Computed values

rhombohedral Ag1 F2 Na1 (R-3m) by HSE06 → calculated E<sub>g</sub> (direct) 5.06 eV
Cs2CdCl2F2 (I4/mmm) by HSE06 → calculated E<sub>g</sub> (direct) 5.53 eV
tetragonal K1 N2 Nb1 (I-42d) by B3LYP → calculated E<sub>g</sub> (direct) 3.58 eV, density 3.52 g/cm³
TcAlSi (C2/m) by HSE06 → calculated E<sub>g</sub> (direct) 1.72 eV